Within HSE12s+SOC, Cs3RbHg4 (P1) (remark: doubtful: it includes the strain energy of another functional's geometry) is found to have an enthalpy of mixing ΔH_mix from the P-1 end members CsHg and RbHg of 2.670 meV per atom.
Within HSE12s+SOC, CsRbHg2 (P-1) (remark: doubtful: it includes the strain energy of another functional's geometry) is found to have an enthalpy of mixing ΔH_mix from the P-1 end members CsHg and RbHg of 4.561 meV per atom.